RPBE on r2SCAN geometries predicts that a Co_Si center in titanium silicide (TiSi) [Pnma] has a μ(Co) of 0 μ_B.